Computed values

crystal & symmetry & system & theory & remark & result \\
\hline
AgBa$_{2}$Ge$_{3}$Zn$_{4}$ & P-4m2 & neutral vacancy on the Zn sublattice (site 2 of 3), 40-atom cell, μ$_{i}$ = μ$_{i}$(pure element) & r2SCAN+SOC & doubtful: it includes the strain energy of another functional's geometry & defect formation energy 0.84 eV \\
CaGa$_{2}$Ru & R-3m & Co atom occupying a Ru lattice site, site fraction 1/8 & r2SCAN & - & density of states within about 0.4 eV of the Fermi level 0.453 states/eV per atom \\
C$_{4}$NbTa$_{2}$Ti(100) & I-4m2 & 8.8 Å slab & HSE12s & - & density of states within about 0.2 eV of the Fermi level 0.250 states/eV per atom \\
SrScSb & I4/mmm & Ti substituting for Sc, 1 in 10 & HSE06 & - & density of states within about 0.4 eV of the Fermi level 0.498 states/eV per atom; spin polarisation near the Fermi level 29.08 %; net spin moment of the cell 9.558 μB; largest spin moment on one atom 2.036 μB \\
CaO$_{4}$(110) & P2/m & 9.1 Å slab & vdW-DF3-opt2 & - & work function 5.32 eV \\
NbS$_{12}$V$_{3}$ & P1 & - & rev-vdW-DF2 & - & density of states within about 0.4 eV of the Fermi level 0.375 states/eV per atom; spin polarisation near the Fermi level 8.61 %; largest spin moment on one atom 0.570 μB \\
HfCo2Ga & P4/mmm & - & r2SCAN+SOC & doubtful: the average over energy may be far from the value at the Fermi level itself, and can even change the other way & density of states within about 0.4 eV of the Fermi level 0.644 states/eV per atom \\
Nb$_{3}$W$_{4}$(10-11) & R-3m & 7.7 Å slab & PBEsol & - & work function 4.27 eV \\